We ran r²SCAN+U on the sodium lithium iron oxide Na2Li3FeO4 [Pnnm, #58] and found that its maximum integrated spin magnetization within an atomic sphere is 3.70 μ_B and its relative energy of the lowest-lying non-altermagnetic spin structure (lowest altermagnet taken as zero) is -2.3 meV per magnetic atom.
When the potassium tin phosphide KSnP [P63mc, #186] is calculated with HSE, the computed Eg is 1.46 eV.
When Sc8C3Se2 [C2/m, #12] is calculated with r²SCAN, the heat of formation is -0.95 eV per atom.
We ran r²SCAN+rVV10 on the lanthanum palladium selenide La4PdSe3 [P2/c, #13] and found that its resistivity × MFP, worst axis is 52.0 ×10⁻¹⁶ Ω m².
When the molybdenum phosphide Mo2P [P21/m, #11] is calculated with r²SCAN, the elastic tensor component C44 is 136 GPa, the elastic tensor component C55 is 154 GPa, the elastic tensor component C66 is 119 GPa, the elastic tensor component C15 is -38.7 GPa, the elastic tensor component C25 is -21.1 GPa and the elastic tensor component C35 is 34.5 GPa.
We ran r²SCAN+rVV10 on CrPS4 [C2/m] and found that its mean Cr spin moment together with the spin it induces in its surroundings is 3 μ_B.
We ran r²SCAN on intermetallic Pd3PtAg4 [Immm, #71] and found that its Im ε_inter at ħω = 3 eV is 9.5 and its Im ε_inter at ħω = 5 eV is 4.5.
When BaGeIrO6 [P312, #149] is calculated with r²SCAN, the DOS effective mass md* of the conduction band is 1.8 m0, the effective density of states at the conduction band edge at 300 K is 6.3e+19 cm^-3, the energy distance to the next-lowest conduction band with the same spin orientation is 0.52 eV, the mh* is 8.8 m0, the mdh* is 8.3 m0 and the effective valence band density of states (300 K) is 6e+20 cm^-3.
When MnRhCuSn [F-43m] is calculated with r²SCAN, the reflection dip wavelength λ_dip is 510 nm and the reflectance R(λ_dip) is 39 %.
We ran r²SCAN on the europium tin oxide Eu2SnO4 [Pbam, #55] and found that its volume per atom is 14.5 Å3/atom.
We ran r²SCAN on AlZr3N2 [P63/mmc] and found that its DOS(EF) is 0.39 per eV per atom.
We ran r²SCAN+rVV10 on the strontium silver bismuth telluride SrAgBiTe3 [P21/m, #11] and found that its convex hull distance ΔE_hull is 30 meV per atom, its cohesive energy of the solid is 3.31 eV per atom, its ρ is 6.74 g/cc and its ΔEf with SOC is -0.737 eV per atom.
When RbHgIrF6 [P312] is calculated with r²SCAN shifted to the HSE06 gap+SOC, the computed excess of the optical onset over the energy gap is 0.16 eV and the optical absorption edge at 10 μm⁻¹ (direct transitions only) is 2.26 eV.
We ran r²SCAN on Sc2NiPt [Fm-3m] and found that its Im ε_inter at ħω = 0.5 eV is 53, its Im ε_inter at ħω = 0.75 eV is 20, its Im ε_inter at ħω = 1 eV is 11, its Im ε_inter at ħω = 1.25 eV is 6.9, its Im ε_inter at ħω = 1.5 eV is 6.6 and its Im ε_inter at ħω = 2 eV is 6.6.
When intermetallic Y2Cu7In3 [P2/m, #10] is calculated with r²SCAN, the volume per atom is 17.2 Å3/atom.
When the zirconium iron arsenide Zr6FeAs2 [P-62m, #189] is calculated with r²SCAN, the bulk modulus K is 121 GPa.